ruthenium metal (P63/mmc), silicon impurity atom on the (0001) facet, unreconstructed stepped (01-19) surface, terraces averaging 10.5 Å in width between alternating A- and B-type steps, Si adatom bound to the A-type step (close-packed, square microfacet), 1 Si per 8.1 Å of step length
functional: GGA-PBEsol
vertical position with respect to the bulk-terminated step edge (positive upward): -0.30 Å
lateral offset from the unrelaxed step edge toward the lower terrace: 2.07 Å
d_min(Si-Ru): 2.40 Å